First-principles data

Task: estimate the ωB97X-D3(BJ) result for gaseous BCl3(OH2)⁺ (doublet, cation of: aquatrichloroboron).
Answer: shortest B–Cl bond length (central atom to ligand) 1.738 Å, longest center-to-ligand B–Cl distance 1.855 Å, internuclear separation R(B–O) 1.545 Å, minimum Cl-B-Cl angle 86 deg, θ_max(Cl–B–Cl) 121 deg and minimum Cl-B-O angle 108 deg

Q: What does PBE0-D3(BJ) give for gaseous BCl2(OiPr)?
A: The shortest B-Cl bond in the coordination sphere of the central atom is 1.755 Å, the upper end of the range of central B to ligand Cl distances is 1.765 Å, the R(B-O), central atom-ligand is 1.329 Å, the IAO atomic charge at the B centre is 0.34 e and the net Bader charge on the B center is 2.18 e.

Q: What does ωB97X-D3(BJ) give for gaseous BCl3(OH2)⁻ (doublet, in loosely held pieces, anion of: aquatrichloroboron)?
A: The shortest B–Cl interatomic distance is 1.863 Å and the internuclear separation R(B–O) is 1.415 Å.

Q: What does ωB97X-D3(BJ) give for gaseous BCl2(NHtBu) (name: (tert-butylamino)dichloroborane)?
A: The shortest B–Cl bond length (central atom to ligand) is 1.766 Å, the longest center-to-ligand B–Cl distance is 1.775 Å, the internuclear separation R(B–N) is 1.385 Å, the chlorine–boron–chlorine angle is 117 deg, the minimum Cl-B-N angle is 118 deg and the largest Cl–B–N bond angle is 124 deg.

Q: What does PBE0-D3(BJ) give for gaseous BCl2(OEt)?
A: The shortest B-Cl bond in the coordination sphere of the central atom is 1.753 Å, the upper end of the range of central B to ligand Cl distances is 1.765 Å, the R(B-O), central atom-ligand is 1.330 Å, the IAO atomic charge at the B centre is 0.34 e and the net Bader charge on the B center is 2.18 e.

Q: What does ωB97X-D3(BJ) give for gaseous BCl2(NHMe)⁻ (doublet, anion of: dichloro(methylamino)borane) (remark: the ion is at best metastable)?
A: The shortest B–Cl bond length (central atom to ligand) is 1.873 Å, the longest center-to-ligand B–Cl distance is 1.885 Å, the internuclear separation R(B–N) is 1.475 Å, the chlorine–boron–chlorine angle is 112 deg, the minimum Cl-B-N angle is 111 deg and the largest Cl–B–N bond angle is 113 deg.

Task: estimate the ωB97X-D3(BJ) result for gaseous BCl2(NMe3)⁻ (singlet, in loosely held pieces, anion of: dichloro(trimethylamine)boron).
Answer: shortest B–Cl interatomic distance 1.886 Å and internuclear separation R(B–N) 4.465 Å